Ag3Sn5P6 (I-43m) by a fit to the RPA's screening (on r²SCAN's bands) => inverse screening length μ 1.23 Å⁻¹
SrPoO3 (P212121) by HSE => theoretical min. direct gap 3.42 eV